DFT results

r²SCAN gives a-Al–Mg–Hf–O (16.2 at.% Al, 13.4 at.% Mg, 10.9 at.% Hf and 59.5 at.% O) (remark: a learned potential made the glass) a static dielectric constant of 12.6.
r²SCAN predicts that a-GeAsSe (atomic ratio Ge:As:Se = 35:33:32) (remark: a learned potential made the glass) has a static dielectric constant of 17.2.
r²SCAN predicts that a-Al–Sr–O–N (25.1 at.% Al, 21.4 at.% Sr, 42.2 at.% O and 11.2 at.% N) (remark: a learned potential made the glass) has a static dielectric constant of 11.5.
r²SCAN predicts that a-GaGeAsTe (atomic ratio Ga:Ge:As:Te = 13:5:13:69) (remark: a learned potential made the glass) has a static dielectric constant of 24.6.
r²SCAN gives amorphous Zr77Ti23 oxide (remark: a learned potential made the glass) a static dielectric constant of 25.7.
r²SCAN gives a-Si–Al–O–N (31.1 at.% Si, 8.8 at.% Al, 29.4 at.% O and 30.6 at.% N) (remark: a learned potential made the glass) a static dielectric constant of 7.53.
r²SCAN gives amorphous Zr56Al44 oxide (remark: a learned potential made the glass) a static dielectric constant of 16.3.
r²SCAN predicts that a-Mg–Al–Si–O (21.7 at.% Mg, 17.4 at.% Al, 4.3 at.% Si and 56.5 at.% O) (remark: a learned potential made the glass) has a static dielectric constant of 8.86.
r²SCAN predicts that a-Si–La–Y–O–N (21.7 at.% Si, 12.2 at.% La, 4.2 at.% Y, 50.2 at.% O and 11.8 at.% N) (remark: a learned potential made the glass) has a static dielectric constant of 13.1.
r²SCAN predicts that a-In–Zr–Ga–O (26.7 at.% In, 6.2 at.% Zr, 5.8 at.% Ga and 61.2 at.% O) (remark: a learned potential made the glass) has a static dielectric constant of 18.3.
r²SCAN gives a-Al–Hf–Sr–O–N (16.5 at.% Al, 14.4 at.% Hf, 11.4 at.% Sr, 43.3 at.% O and 14.4 at.% N) (remark: a learned potential made the glass) a static dielectric constant of 13.3.
r²SCAN predicts that a-Ta–Al–Ti–O (22.4 at.% Ta, 6.4 at.% Al, 1.8 at.% Ti and 69.3 at.% O) (remark: a learned potential made the glass) has a static dielectric constant of 14.5.
r²SCAN predicts that a-Ge–Ti–O (18 at.% Ge, 15.3 at.% Ti and 66.7 at.% O) (remark: a learned potential made the glass) has a static dielectric constant of 11.8.
r²SCAN predicts that a-Si–Li–P–O (23.9 at.% Si, 5.6 at.% Li, 5.6 at.% P and 64.8 at.% O) (remark: a learned potential made the glass) has a static dielectric constant of 4.15.
r²SCAN predicts that a-Y–Hf–O (36.2 at.% Y, 3.1 at.% Hf and 60.6 at.% O) (remark: a learned potential made the glass) has a static dielectric constant of 19.4.
r²SCAN predicts that a-Hf–Ta–Nb–O (16.7 at.% Hf, 9.3 at.% Ta, 5 at.% Nb and 69 at.% O) (remark: a learned potential made the glass) has a static dielectric constant of 20.4.
r²SCAN predicts that a-Al–Si–Zr–O–N (20 at.% Al, 18 at.% Si, 2 at.% Zr, 40.2 at.% O and 19.8 at.% N) (remark: a learned potential made the glass) has a static dielectric constant of 7.86.
r²SCAN predicts that amorphous Si64Y31Ca5 oxynitride with 58% N (remark: a learned potential made the glass) has a static dielectric constant of 12.7.
r²SCAN predicts that amorphous Ge30As29Se41 (remark: a learned potential made the glass) has a static dielectric constant of 12.7.
r²SCAN predicts that amorphous Sb21Si18S61 (remark: a learned potential made the glass) has a static dielectric constant of 10.4.
r²SCAN predicts that a-Si–Zn–Al–O (23.4 at.% Si, 9.3 at.% Zn, 4.5 at.% Al and 62.8 at.% O) (remark: a learned potential made the glass) has a static dielectric constant of 5.92.
r²SCAN gives a-In–Zn–Si–Sn–O (22.6 at.% In, 14.2 at.% Zn, 2.5 at.% Si, 2.5 at.% Sn and 58.2 at.% O) (remark: a learned potential made the glass) a static dielectric constant of 14.0.
r²SCAN predicts that a-Al–Hf–O (29 at.% Al, 9.2 at.% Hf and 61.8 at.% O) (remark: a learned potential made the glass) has a static dielectric constant of 11.0.
r²SCAN predicts that amorphous In41Sn36Ga23 oxide (remark: a learned potential made the glass) has a static dielectric constant of 14.8.